We ran EAM (force field) on CoPdNi4 (space group Cmmm) and found that its G_VRH is 66.51 GPa, its VRH-averaged elastic modulus E is 176.4 GPa, its Poisson's ratio (Voigt–Reuss–Hill average) is 0.326, its longitudinal wave velocity of the polycrystalline aggregate is 5.214 km s⁻¹, its transverse elastic wave velocity in the polycrystal is 2.648 km s⁻¹ and its elastic-constant Debye temperature TD is 389.5 K.
When TiCu2Ga (space group Fm-3m) (on the lattice of TiCu2Al) is calculated with r²SCAN, the average nearest-neighbor distance ⟨dNN⟩ is 2.590 angstrom and the mean distance d_avg of the 8 nearest atoms from the Ga site is 2.590 angstrom.